First-principles data

FePtNi2 (Cmmm, No. 65) by DFT (r2SCAN) => density of states within about 0.2 eV of the Fermi level 0.722 states/eV per atom, mean Fermi velocity 3.721 10⁵ m/s, spin polarisation near the Fermi level -56.51 %, largest spin moment on one atom 3.202 μB
SnGeSi2O8 (Cmm2, No. 35), -3% biaxial strain in the (001) plane by MACE-MPA-0 (machine-learned potential) => volume 9.1 Å³ per atom